Calculated properties

Crystal; Case; Theory; Remark; Segregation energy from an interstitial site in bulk Ag (negative if bound) (most stable site) [eV]
B in fcc Ag at the Σ = 11 symmetric tilt boundary, GB plane (113), rotation axis [1-10]; solute coverage of one atom per 0.70 nm²; PBEsol; the same calculation in r2SCAN missed its lab check; -0.64